{"compound": "Mn2MgO8", "system": "W incorporated on the Mn sublattice in a sheet, site fraction 1/6", "method": "HISS", "remark": "doubtful", "electron affinity χ [eV]": 7.66}